{"formula": "GeSi", "sg": "C2/c, No. 15", "case": "(010) slab, H-terminated 11.8 Å slab", "xc": "AM05", "computed minimum vertical band gap [eV]": 0.991}
{"formula": "InGa4AlN6", "sg": "Cm", "case": "neutral Ga vacancy (site 4 of 4), 36-atom cell, from the pure elements", "xc": "PET-OMat-S (machine-learned potential)", "E_f [eV]": 6.99}